First-principles data

SiH (P-3m1), (0001) biaxial strain, ε = -2% by r2SCAN meta-GGA -> computed E_g^dir 2.465 eV